Simulation summary

RPBE + transition-state theory with r2SCAN vibrations predicts that the Ir vacancy on the Ir/Si-terminated (010) surface of MnP-type IrSi (unreconstructed surface) (remark: the same calculation in r2SCAN missed its lab check on pure metals' adatoms; the perfect crystal would probably distort at 0 K; a lower path may exist; this ideal face wouldn't be stable in equilibrium; the crystal distorts easily, so it may depend on the cell; may not be converged with the cell's size) has a log10 of the surface diffusion coefficient for mass transport times layer thickness, δD_s in cm³/s, at 100 °C across [100] for the stoichiometric crystal of -50.7, a log10 of the surface diffusion coefficient for mass transport times layer thickness, δD_s in cm³/s, at 300 °C across [100] for the stoichiometric crystal of -36.5 and a log10 of the surface diffusion coefficient for mass transport times layer thickness, δD_s in cm³/s, at 400 °C across [100] for the stoichiometric crystal of -32.6.
r2SCAN + transition-state theory with r2SCAN vibrations gives the Ni adatom on Si-terminated fluorite NiSi2(311) (bulk-terminated, minimum-surface-energy termination) (remark: this method missed its lab check on pure metals' adatoms; its lowest form is Ni on Si's site plus Si adatom; which defect holds an off-stoichiometry is unsure; a lower path may exist; a lower form of the defect may exist; this ideal face wouldn't be stable in equilibrium) a base-10 logarithm of the surface mass-transport coefficient δD in cm³ s⁻¹ in the [01̄1] direction at 100 °C, stoichiometric material of -33.5, a base-10 logarithm of the surface mass-transport coefficient δD in cm³ s⁻¹ in the [01̄1] direction at 300 °C, stoichiometric material of -25.2 and a base-10 logarithm of the surface mass-transport coefficient δD in cm³ s⁻¹ in the [01̄1] direction at 400 °C, stoichiometric material of -22.9.